DFT results

crystal	symmetry	method	result
KAg2BiCl6	R3	r2SCAN+rVV10	electron density of states mass 3.1 m_e; effective density of conduction states at 300 K 1.4e+20 per cm³; distance to the next conduction band 0.39 eV; hole mass 1.7 m_e; hole density of states mass 7.1 m_e; effective density of valence states at 300 K 4.8e+20 per cm³
MgHfO3	R3c	r2SCAN + spin-orbit coupling	r2SCAN gap with the coupling 5.83 eV
Ti2Mn2Ir2GeSi	P-4m2	r²SCAN	electrons per atom (filled shells, Ge 4s) 1.3; band centre from the valence band top (filled shells, Ge 4s) -10.63 eV; electrons per atom (filled shells, Ge 4p) 3.1; band centre from the valence band top (filled shells, Ge 4p) -5.06 eV; electrons per atom (filled shells, Si 3p) 3.0; band centre from the valence band top (filled shells, Si 3p) -5.04 eV
Sr2SeO5	I4mm	r²SCAN	field gradient Vzz (Sr) 2.35 ×10²¹ V/m²; field gradient's asymmetry (Sr) 0.56; quadrupole coupling size (Sr) 17.3 MHz; highest NQR line (Sr) 2.82 MHz; field gradient Vzz (Se) -1.11 ×10²¹ V/m²; field gradient's asymmetry (Se) 0.00
Mg3IrPt2	Cmmm	r²SCAN	absorption of a small sphere in water (400 to 700 nm) 20 μm²/μm³; absorption of a small sphere in water (700 to 1350 nm) 3.9 μm²/μm³
Ba5Re3O15Br	P63cm	r2SCAN shifted to the HSE06 gap	refractive index at 589 nm (across c) 2.11; refractive index at 589 nm (along c) 2.02
Co5Ir2	C2/m	r²SCAN	elastic constant (C11) 364 GPa; elastic constant (C12) 190 GPa; elastic constant (C13) 131 GPa; elastic constant (C22) 301 GPa; elastic constant (C23) 181 GPa; elastic constant (C33) 363 GPa
Sc4W2Zn3C3	C2/c	r²SCAN	field gradient Vzz (W) 12.4 ×10²¹ V/m²; field gradient's asymmetry (W) 0.09
BaVF5	C2/c	r2SCAN+U	net magnetic moment 0.00 μB per atom
Ca2InBi5	Cmmm	r2SCAN+rVV10	resistivity times mean free path along worst axis 14.2 ×10⁻¹⁶ Ω m²
YMnO3	P21/m	r2SCAN+U	computed least direct gap slope with log volume -1.56 eV; log moment slope with log volume 0.12; hydrostatic bulk modulus 110 GPa
Sc2Pt2Si3	Cmcm	r²SCAN	absorption of a small sphere in water (400 to 700 nm) 12 μm²/μm³; absorption of a small sphere in water (700 to 1350 nm) 5.3 μm²/μm³